PBE run on SiGe7 (Pmm2) finished: density = 4.745 g/cm³, mean distance to the nearest neighbour = 2.464 Å, lattice constant a = 4.051 Å, lattice constant b = 8.102 Å, lattice constant c = 5.721 Å, mean distance from the Si site to its 4 nearest neighbours = 2.445 Å
PBEsol run on GeSe, sheet, +1% biaxial strain in its plane finished: mean distance to the nearest neighbour = 2.501 Å, height between the outermost atoms = 2.630 Å, shortest distance from Se to its first shell of neighbours = 2.501 Å, longest distance from Se to its first shell of neighbours = 3.047 Å
LDA run on Sn2GeSi3N8 (Pm), (010) plane strained biaxially by -3%, remaining dimensions unchanged (remark: doubtful) finished: hole mass (harmonic mean over directions) = 2.599 m_e
PBEsol0 run on Sb4Se3Te3 (Pm) finished: calculated smallest direct gap = 1.510 eV